## Cr5Rh6Si in Immm, No. 71
r²SCAN results
net spin moment: 0.00 μ_B/atom

## Cs2ZrAs2O6 in P-3m1, No. 164
r²SCAN results
average net Bader charge per Cs atom: 0.86 e
average net Bader charge per Zr atom: 2.71 e
average net Bader charge per As atom: 1.69 e
average net Bader charge per O atom: -1.30 e